Compound & Space group & Case & Method & Remark & Result \\
\hline
Int-1 of uncatalysed aqueous hydrolysis of Ge–O in the GeO$_{2}$ model cluster Ge(OH)$_{3}$–OGe(OH)$_{3}$ & - & 6 further explicit waters, in pure water, associative path; at this point: adduct & ωB97M-V/SMD//B3LYP-D4 & - & Wiberg bond index of the Ge–O bond to the leaving group 0.68; IAO partial charge of the central Ge 1.73 e; charge of the departing O atom in the intrinsic atomic orbital basis -0.92 e \\
shorted PbZr$_{0.5}$Ti$_{0.5}$O$_{3}$-based FeCAP (P4mm phase, (001) orientation) with Ni(001) electrodes & - & 16 cation planes thick, ending in (Zr,Ti)O2 below and PbO above, ordered alloy, fcc Ni strained to fit the film, single domain, polarized toward the top interface, at the interface that the polarization points toward & r2SCAN+rVV10 & not checked against measurements & 2D density of O(film)···Ni(electrode) close contacts 3.1 per nm²; closest O(film)···Ni(electrode) contact 2.04 angstrom; mean separation of film O and electrode Ni atoms in contact across the interface 2.04 angstrom; 2D density of Pb(film)···Ni(electrode) close contacts 12.6 per nm²; closest Pb(film)···Ni(electrode) contact 2.62 angstrom; mean separation of film Pb and electrode Ni atoms in contact across the interface 2.64 angstrom \\
hydroxyl-terminated monoclinic HfO$_{2}$(-111) with 2.3 terminal and 2.3 bridged OH per nm² & - & band of the rock of CH3 bonded to C (mixed with the twist of CH2 bonded to Al and C; wag of CH2 bonded to Al and C; the lower in wavenumber of 2 such; 4 modes per cell) at the reacting site after the step O-H* + AlEt3 → O-AlEt2* + C2H6, 1.3 nm² supercell & rev-vdW-DF2 & not checked against measurements; the product may have lower forms & infrared intensity per cell for polarization perpendicular to the surface 2.9 km/mol \\
bulk GaSb (F-43m) in which Mg substitutes for 6.25% of the Ga (N_Mg = 1.1×10²¹ cm⁻³) & - & neutral dopant in a periodic supercell, lattice parameters fixed at undoped r2SCAN+rVV10 values, -43m site symmetry & r2SCAN meta-GGA & not checked against measurements & mean bond distance between the magnesium atom and its first neighbours 2.725 angstrom; displacement of the Mg atom from its ideal lattice site 0.00 angstrom; average first-shell distance around the replaced atom in the undoped lattice 2.643 angstrom \\
wurtzite GaN & P63mc & In on Ga's site next to Mg on Ga's site, charge -1, Cs symmetry, local vibrational mode: the 3rd highest of 3, in a phonon gap & HSE06 at r2SCAN's lattice & its lab check passed, but had no case like this & harmonic wavenumber ν̃ 365 cm⁻¹ \\
amorphous InGaZnO_x (In/Ga/Zn molar ratio 1/1/4) & - & Ga atom (with a share of the trapped electrons; neighbours O at 1.89, 1.91 and 1.94 Å; nearest metal Zn at 2.56 Å; 1.51 Å from the defect) at an O vacancy with one H 2.1 Å away (charge -1; as H on metal; the missing O was bonded to 1 Ga and 2 Zn; the metals nearest to the vacant site are Ga at 1.5 Å, Zn at 1.6 Å, Zn at 1.9 Å, Ga at 3.3 Å and Zn at 3.4 Å) & r2SCAN meta-GGA & a learned potential made the glass; it may ionize in a larger cell; metals trap two of the electrons, and in HSE06 such forms are almost never as stable as charge +1 & gain ΔN$_{s}$ in sphere-integrated s-state occupation, referenced to the same atom in the defect-free system 0.10 \\
reaction Ru(chd)(CO)3* + O* → Ru(chd)(CO)2* + CO2* on Ru(10-15) precovered with 5.9 O per nm² & - & 1.69 nm² cell, chd: 1,3-cyclohexadiene & harmonic transition-state theory on optB88-vdW//rev-vdW-DF2 & the same calculation in rev-vdW-DF2 missed its lab check on clean surfaces' barriers; a ligand is bound by another atom than usual; the layer rearranges into a higher form than its reference, and a lower one may exist; an adsorbed state may be short-lived; the barrier may be far too high, as the path may not begin at the reactant's lowest pose; the search may have missed a lower arrangement of the layer; may be too fast, as any rise to the separated fragments isn't counted & 200 °C forward rate constant per site at unit coverages, log10(k/s⁻¹) -2.7; 300 °C forward rate constant per site at unit coverages, log10(k/s⁻¹) 0.1; 400 °C forward rate constant per site at unit coverages, log10(k/s⁻¹) 2.1 \\
AlN(0001) slab with F at three per four uppermost Al atoms, after 3.0 N per nm² were each swapped for 3 F & - & surface unit cell of 1.00 nm² & r2SCAN+rVV10 & a rebuilt layer, which a real surface needn't reach; from a provisional projection; the polar slab has an unscreened field & mean ICOHP of the intact back bonds to F before the modification (lifted surface Al bonded to 3 F of the added atoms) -5.15 eV; mean ICOHP of the intact back bonds to F after the modification (lifted surface Al bonded to 3 F of the added atoms) -4.69 eV \\
bare rutile TiO2(110) & - & ordered monolayer of the carboxylic acid C3H6O2 (R-COOH → RCOO* + H*, R = ethyl, H* on a surface anion), 2.61 molecules per nm², 1 per cell & optB88-vdW on rev-vdW-DF2 geometries & this kind of calculation missed its lab check; sensitive to the slab's thickness; such changes were mostly too negative & coating-induced vacuum level shift without band bending -1.63 eV \\
substrate-free alpha-Al$_{2}$O$_{3}$ film (R-3c corundum) with (0001) orientation and 7 layers of cations & - & (hkl) relative to a 4.8 Å × 4.8 Å × 13.0 Å cell, 2 × 2 in-plane supercell, adsorbate-free, 2 Mg on Al sites with 1 V_O per 78 Å² cell, dopants in the slab's central layers & r2SCAN+rVV10 & not checked against measurements & mean doping-induced bond-vector change in cation layer 1 from the surface, averaged over both faces 0.01 angstrom; mean doping-induced bond-vector change in cation layer 2 from the surface, averaged over both faces 0.02 angstrom; mean doping-induced bond-vector change in cation layer 3 from the surface, averaged over both faces 0.11 angstrom; mean doping-induced bond-vector change in cation layer 4 from the surface, averaged over both faces 0.17 angstrom \\
reaction Ni(CH$_{2}$CHCH$_{2}$)* + O* → Ni* + CH$_{2}$CHCH$_{2}$O* on Ni(111) & - & - & r2SCAN+rVV10//rev-vdW-DF2 & this method puts whole depositions too far uphill & energy change of the surface reaction, each species adsorbed on its own 0.54 eV \\
one Sr atom on free-standing monolayer 1T-HfSe2 with one Se vacancy in the upper face & - & where it lands from above, in a periodic sheet of 47 atoms & r2SCAN+rVV10 & the spin state depends on the k-mesh & absolute HOMO level on the vacuum scale, atom side -4.12 eV; lowest unoccupied level relative to vacuum on the atom side -4.03 eV \\
tetragonal GeO$_{2}$ & - & vanadium on the germanium site, total spin moment of 1 μB in the 0 charge state and 2 μB in the -1 charge state & DD-r2SCAN & - & (0/−) acceptor level above the valence band 2.96 eV; (0/−) acceptor level below the conduction band 2.04 eV \\
amorphous InGaZnO_x (In/Ga/Zn molar ratio 1/3/2) & - & Ga atom (bonded to 4 O; 3.71 Å from the defect) at an O vacancy (charge 0; the missing O was bonded to 2 Ga and 1 Zn; nearest metals Ga at 1.5 Å, Ga at 1.6 Å, Zn at 1.9 Å, Ga at 3.5 Å and Zn at 3.5 Å) & LAK on r2SCAN geometries & such values missed their lab check; a learned potential made the glass & ⁷¹Ga quadrupolar coupling constant C_Q -18.9 MHz \\
N at the Σ17 (530)[001] symmetric tilt grain boundary in bcc W & - & 1.14 solute atoms per nm² & DFT (PBEsol) & the same calculation in r2SCAN missed its lab check & minimum segregation energy over all sites, relative to the most stable bulk W site (negative if bound) -2.49 eV \\
SiH$_{3}$CH$_{3}$(a) → SiH$_{2}$CH$_{3}$(a) + H(a) on Si-terminated TaSi$_{2}$(10-12) predosed to a coverage of 9.2 Cl atoms/nm² & - & 1.53 nm² surface supercell & r2SCAN+rVV10//rev-vdW-DF2 & the same calculation in rev-vdW-DF2 missed its lab check on clean surfaces' barriers; the layer has a lower arrangement that the search missed; the surface itself rearranges; the layer rearranges into a higher form than its reference, and a lower one may exist; may include a further rebuilding of the surface; the layer is metastable & E$_{TS}$ − E(gas-phase reactant) 0.75 eV; transition-state energy relative to that on the clean surface, both referenced to the gas phase 1.59 eV \\
gaseous NiH(acac) & - & name: (acetylacetonato)hydridonickel & G0W0@ωB97X-D3(BJ)//ωB97X-D3(BJ) & not checked against measurements & E$_{B}$ of occupied level 1 (numbered from the HOMO, degenerate levels grouped) 9.0 eV; E$_{B}$ of occupied level 2 (numbered from the HOMO, degenerate levels grouped) 9.1 eV; E$_{B}$ of occupied level 3 (numbered from the HOMO, degenerate levels grouped) 9.7 eV; E$_{B}$ of occupied level 4 (numbered from the HOMO, degenerate levels grouped) 9.7 eV; E$_{B}$ of occupied level 5 (numbered from the HOMO, degenerate levels grouped) 10.1 eV; E$_{B}$ of occupied level 6 (numbered from the HOMO, degenerate levels grouped) 10.2 eV \\
bixbyite In2O3 & Ia-3 & Na on In's site, on the In site with 6 O neighbours at a mean 2.19 Å, net spin 1 μB at charge +1 and 0 μB at charge 0 & HSE06 hybrid DFT & the same atoms are lower as another defect & ΔQ in the one-dimensional configuration coordinate diagram (+1/0) 2.87 amu^½ Å; maximum ionic displacement between the +1 and 0 charge states 0.18 angstrom \\
antipolar Pbca-Hf$_{0.25}$Zr$_{0.75}$O$_{2}$ with 3.12% of the host cations replaced by titanium & - & σ = 0, single SQS configuration, Zr$_{24}$Hf$_{7}$TiO$_{64}$ & HSE06 on r2SCAN+rVV10 geometries & not checked against measurements & highest occupied energy level vs. that of the polar Pca2_1 polymorph, aligned on the anions -0.12 eV; ΔE$_{C}$ relative to the polar Pca21 phase (aligned at the anions) -0.06 eV \\
gaseous PHCl & - & name: chlorohydridophosphorus & binary-encounter-Bethe (BEB) theory on G0W0 levels//ωB97X-D3(BJ) & not checked against measurements & electron energy E$_{max}$ at peak ionization cross section 62 eV \\
amorphous gallium zinc oxide with an atomic Ga:Zn ratio of 1:1 & - & Ga atom (bonded to 5 O; 3.60 Å from the defect) at an O vacancy holding one H (charge -1; as H on metal; the missing O was bonded to 2 Ga and 2 Zn; nearest metals Ga at 1.7 Å, Zn at 2.1 Å, Ga at 2.3 Å, Zn at 2.4 Å and Zn at 2.8 Å) & r2SCAN meta-GGA & such values missed their lab check; a learned potential made the glass; it may ionize in a larger cell; metals trap two of the electrons & ⁷¹Ga quadrupolar coupling constant C_Q -15.7 MHz; quadrupolar asymmetry parameter η$_{Q}$ 0.58 \\
gas-to-solid reaction forming one MoSi$_{2}$(s) from MoO$_{2}$Cl$_{2}$(g) and 10 SiHCl$_{3}$(g), with 8 SiCl$_{4}$(g), 3 H$_{2}$(g) and 2 H$_{2}$O(g) as by-products & - & - & optB88-vdW//rev-vdW-DF2 & this method missed its lab check, putting depositions too far uphill & electronic contribution to the reaction energy -1.63 eV; ΔG$_{rxn}$ (200 °C, each gas at 1 bar) -1.68 eV; ΔG$_{rxn}$ (300 °C, each gas at 1 bar) -1.73 eV; ΔG$_{rxn}$ (400 °C, each gas at 1 bar) -1.77 eV \\
Si$_{4}$O$_{5}$N$_{2}$/Si(001) interface & - & added F atom (bonded to 1 Si at 1.58 Å; 3.9 Å into the amorphous Si4O5N2 from the interface) at an O vacancy with added 2 F (charge 0; 1.5 Å into the amorphous Si4O5N2 from the interface) in a stack & HSE06 ΔSCF & atoms' shifts narrowly missed their lab check; one small model of the interface & F 1s BE (vs. Si VBM, calibrated to one measured peak) 685.69 eV \\
bare MgO(100) & - & surface Mg atom (bonded to 5 O, and to O of the adsorbate; 0.1 Å above the adsorbate-free surface's top heavy atom; one of 2 alike) beside reacted hexafluoroacetylacetone (enol) (split into C5HF6O2 (on Mg) and H (on O)), coverage 0.71 per nm² & PBEsol ΔSCF on r2SCAN+rVV10 geometries & its lab check passed, but had no case like this; its calibration, in a metal, may not carry over; other products may be lower & Mg 2p3/2 binding energy (referenced to the vacuum level of the adsorbate-free surface, calibrated to one measured line) 53.87 eV \\
GaAs (space group F-43m) doped with 6.9×10²⁰ cm⁻³ Tl occupying 3.12% of the Ga sublattice & - & neutral dopants in a periodic supercell, undoped r2SCAN lattice parameters, without SOC & HSE06 on r2SCAN geometries & not checked against measurements & change in VBM energy due to doping, with the host atom cores as reference 0.033 eV; valence-band-edge spectral weight after doping 98 %; Tl character at the top of the valence band 1.6 %; CBM shift upon doping, with host-core alignment -0.009 eV; unfolded spectral weight of the conduction band minimum 100 %; thallium character of the conduction band edge 1.9 % \\
bare Ta(110) surface & - & surface Ta atom (bonded to 10 Ta, and to F of the adsorbate; level with the adsorbate-free surface's top heavy atom; one of 5 alike) beside reacted ClF3 (split into Cl (on Ta) and 3 × F (on Ta)), θ = 0.81 nm⁻² & r2SCAN+rVV10 & other products may be lower & smallest bonded Ta–Ta distance 2.76 angstrom; longest Ta–Ta bond length 3.32 angstrom; Ta–F(ads) bond length 2.23 angstrom \\
rhombohedral LaAlO$_{3}$ & - & fluorine-vacancy pair (F$_{\mathrm{O}}$–Vac$_{\mathrm{La}}$), most stable geometry for each charge state & HSE06 hybrid DFT & rough, as the host's stress is far from linear; the supercell may bias an open shell's anisotropy; it may have changed its form; not checked against measurements & change in defect formation energy at -2% biaxial strain in the (001) plane for charge state -1, with the Fermi level at the VBM 100 meV; change in defect formation energy at +1% strain under uniaxial stress along [100] for charge state -1, most favorable orientation, Fermi level at the VBM -29 meV \\
bare Au(111) & - & etch step HCl(g) → Cl (on 3 Au) + H (on 1 Au) (HCl breaking its H-Cl bond), 1.16 nm² cell & transition-state theory on RPBE//r2SCAN+rVV10 & not checked against measurements & log10 of the reaction rate per free site (s⁻¹) from the gas at 1 Torr and 25 °C -13.1; log10 of the reaction rate per free site (s⁻¹) from the gas at 1 Torr and 250 °C -6.1; log10 of the reaction rate per free site (s⁻¹) from the gas at 1 Torr and 600 °C -2.2 \\
a-InGaZnO$_{4}$ (low density, 5.24 g/cc) & - & Ga atom (bonded to 4 O; 2.53 Å from the defect) at an O vacancy with one H 2.1 Å away (charge -1; as H on metal; the missing O was bonded to 2 Ga and 1 Zn; the metals nearest to the vacant site are Ga at 1.4 Å, Ga at 1.4 Å, Zn at 1.9 Å, Ga at 3.8 Å and In at 3.8 Å) & r2SCAN meta-GGA & such values missed their lab check; a learned potential made the glass; metals trap two of the electrons, and in HSE06 such forms are almost never as stable as charge +1 & ⁷¹Ga quadrupolar coupling constant C_Q -15.5 MHz; quadrupolar asymmetry parameter η$_{Q}$ 0.75 \\
AlH(CH$_{3}$)$_{2}$* → Al(CH$_{3}$)$_{2}$* + H* on Al-precovered Al/Rh-terminated RhAl(110) (15.8 Al/nm²) & - & 1.01 nm² surface supercell & harmonic transition-state theory on r2SCAN+rVV10//rev-vdW-DF2 & the same calculation in rev-vdW-DF2 missed its lab check on clean surfaces' barriers; the surface itself rearranges & log10 k$_{fwd}$ (s⁻¹) at 200 °C 9.7; log10 k$_{fwd}$ (s⁻¹) at 300 °C 10.3; log10 k$_{fwd}$ (s⁻¹) at 400 °C 10.8; log₁₀(k_−1/s⁻¹), reverse step, per site with θ = 1 for each reacting adsorbate, T = 300 °C 12.7; log10 of the reaction probability per incident gas molecule at 300 °C 0.0 \\
tetragonal HfO$_{2}$ (P42/nmc) whose cation sites are 6.25% Y and 3.12% Ce and whose O sites are 1.56% vacant for charge compensation & - & σ = 0, single SQS configuration, Hf$_{29}$Y$_{2}$CeO$_{63}$ & r2SCAN meta-GGA & the same calculation in r2SCAN+rVV10 missed its lab check; the tetragonal cell is distorted, and is tetragonal only on average; linear only in small fields & ε$_{r}$^S (static, mean) 33.4; smallest principal component of the clamped static dielectric tensor 20.4; intermediate principal static κ at fixed strain 37.5; highest principal static k value at fixed strain 42.2 \\
Si–N bond cleavage in Si(NH$_{2}$)$_{2}$(OH)-N(SiH$_{3}$)$_{2}$ (a silicon nitride cluster model) by HF$_{2}$⁻ with NH$_{4}$⁺ in aqueous solution & - & 3 extra explicit H2O, [preassociated etchant] = 1 M, associative mechanism & ωB97M-V/SMD//B3LYP-D4 & this method missed its lab check & free energy of adduct intermediate IM3 with respect to the isolated reactants at 25 °C -66.8 kJ mol⁻¹; TS4 Gibbs energy ΔG referenced to the separate reactants at 25 °C (transfer of hydrogen) -5.7 kJ mol⁻¹; Gibbs free energy change from the separated reactants to the fourth intermediate (an adduct) at 25 °C -13.4 kJ mol⁻¹; free energy ΔG at 25 °C of transition state 5 (transfer of hydrogen) relative to the free reactants 14.3 kJ mol⁻¹; G(fifth intermediate, adduct) − G(separated reactants) at 25 °C -4.7 kJ mol⁻¹; relative free energy of TS6 (Si-N scission, 25 °C, isolated reactants = 0) 7.5 kJ mol⁻¹ \\